Simulation summary

triclinic C7H7N5O2S (P-1, no. 2), under an applied pressure of 3 GPa
functional: HSEsol
calculated smallest direct gap: 4.594 eV

B1 baria
functional: PBE0
calculated smallest direct gap: 4.028 eV
observed: smallest direct gap 3.98 eV (NaCl type, single crystal, 2 K, direct gap at X point)

rhombohedral Pb5Hf3Ti2O15 (R3m, no. 160), under an applied pressure of 5 GPa
functional: HSE06
calculated smallest direct gap: 3.830 eV

tetragonal MgCdS2 (P-4m2, no. 115)
functional: r2SCAN+SOC
calculated smallest direct gap: 2.602 eV

rhombohedral RbZnCdBO3Cl2 (R3, no. 146), under an applied pressure of 0.5 GPa
functional: HSE06
calculated smallest direct gap: 5.348 eV

monoclinic BaSrO4 (C2/m, no. 12), under an applied pressure of 4 GPa
functional: PBEsol+D3(BJ)
calculated smallest direct gap: 2.466 eV

monoclinic SrGe2I6 (C2/m, no. 12), ε_biax = +2% in the (001) plane
functional: HSE06
calculated smallest direct gap: 3.060 eV

Cd4ZnSTe4 (Cm)
functional: LDA
calculated smallest direct gap: 0.365 eV